{"formula": "methylated amorphous SiO2 (a model of SiOCH), with 2.8 Si-CH3 and 1.4 OH per nm²", "case": "acetone adsorbed, 1.45 nm² cell, gas at 10 Pa", "xc": "transition-state theory on ωB97M-V//r2SCAN+rVV10", "remark": "not checked against measurements; one patch of a glass that a learned potential made; the slab may have a lower form", "log10 of the equilibrium fractional coverage by the intact molecule, ignoring reactions (250 °C)": -5.3}